In5Sb4As in R3m, no. 160 / PET-MAD-S 1.6 (machine-learned potential) / polycrystalline shear modulus in the Voigt-Reuss-Hill approximation: 21.70 GPa / Young's modulus E in the Hill approximation: 56.21 GPa / single-crystal elastic constant C11: 79.07 GPa / single-crystal elastic constant C12: 30.51 GPa / single-crystal elastic constant C13: 26.70 GPa / single-crystal elastic constant C33: 85.87 GPa
Ba3Pb3Nb4S16 in C2/m, no. 12 / r2SCAN+rVV10 (remark: doubtful: it includes the strain energy of another functional's geometry) / enthalpy of formation: -1.27 eV atom⁻¹